DFT results

compound	space group	functional	remark	result
NbN	P6₃mc	WC	doubtful: it includes the strain energy of another functional's geometry	energy relative to the rock-salt phase 270.5 meV/atom
AgCuSn₂	Pmm2	LAK	-	electronic density of states near the Fermi level (within about 0.2 eV) 0.333 states/eV per atom; ⟨v_F⟩ 9.677 10⁵ m/s
ZrTi₅	P6̄m2	EAM (force field)	-	volume 18.8 Å³ per atom
NbSn3S7Se	P3m1	PBE+D3(BJ)	doubtful	electronic density of states near the Fermi level (within about 0.4 eV) 0.340 states/eV per atom